Computed values

Crystal	Space group	System	Theory	Remark	Length of the most stretched Ge–Te bond at 6.1% shear strain [Å]
rhombohedral GeTe (germanium(II) telluride)	No. 160	polar rhombohedral structure, shear on the (0001) plane along [-12-10], other stress components relaxed	DFT-r2SCAN	past the peak, where the crystal may have given way	3.417